Simulation summary

La2Co2Zn3 [C2/m]
functional: DFT-r2SCAN
C44: 35.0 GPa
C55: 26.0 GPa
C66: 12.1 GPa
C15: 0.5 GPa
C25: -0.2 GPa
C35: -1.4 GPa

Th3Ni4Si4 [Immm]
functional: DFT-r2SCAN
imaginary part of the interband dielectric function at 3 eV: 14
imaginary part of the interband dielectric function at 5 eV: 11

Y6SnAs2Se3 [C2/m]
functional: r2SCAN+rVV10
electric field gradient Vzz at As: 1.65 ×10²¹ V/m²
asymmetry parameter of the electric field gradient at As: 0.60
abs(CQ) for As: 12.4 MHz
highest ν_NQR(As): 6.56 MHz

CdPSe2S [C2/m]
functional: r2SCAN+rVV10
in-plane me*: 0.20 mₑ
electron effective mass mn* (density of states): 0.31 mₑ
NC (300 K): 4.2e+18 per cm³
energy difference between the first and second conduction bands: 1.04 eV
mh: 0.79 mₑ
intralayer hole effective mass: 0.62 mₑ

SrMg2O3 [Immm]
functional: DFT-HSE06
computed Eg^dir: 4.98 eV
computed band gap with SOC: 4.98 eV

Zr2CuGeSi3 [Cmcm]
functional: DFT-r2SCAN
reflectance at 450 nm: 53 %
reflectance at 550 nm: 54 %
reflectance at 633 nm: 54 %
reflectance at 650 nm: 54 %

Rb2UO2I4 [C2/m]
functional: r2SCAN+rVV10 shifted to the HSE06 gap
refractive index extrapolated to infinite wavelength: 1.91
high-frequency dielectric constant: 3.66
refractive index n (λ = 589 nm): 2.04
optical anisotropy Δn in the long-wavelength limit: 0.186
birefringence Δn at 589 nm: 0.334
direct absorption onset at α = 1 μm⁻¹: 2.52 eV

TaCo3B2 [P6/mmm]
functional: DFT-r2SCAN
abs(CQ) for Co: 2.68 MHz
highest ν_NQR(Co): 0.539 MHz
electric field gradient Vzz at B: -0.80 ×10²¹ V/m²
asymmetry parameter of the electric field gradient at B: 0.00
abs(CQ) for B: 0.785 MHz
highest ν_NQR(B): 0.393 MHz